## N interstitial solute at the 70° (10 -6 -4 1)/(8 -6 -2 -9) asymmetric GB in hcp-Ru, number 3 of 130 candidate sites, most stable first, ranked by a machine-learned force field, solute areal density 0.99 nm⁻²
DFT (r2SCAN) results
closest N-Ru approach: 1.92 Å
Bader-analysis charge state of the nitrogen solute (negative = electrons gained): -1.01 e
nitrogen solute atomic volume from Voronoi tessellation: 10.6 Å3